| compound | case | functional | remark | O 1s chemical shift in binding energy, referenced to the average of all O sites in the defect-free film [eV] |
|---|---|---|---|---|
| amorphous In-Ga-Zn oxide (In:Ga:Zn = 1:4:1) | O atom (neighbours Ga at 1.92 Å (which has 6 O), Ga at 2.04 Å (5 O), In at 2.12 Å (6 O), In at 2.28 Å (6 O)), defect-free, quenched sample 8 | HSE06 ΔSCF on r2SCAN geometries | not checked against measurements; a learned potential made the glass | -0.29 |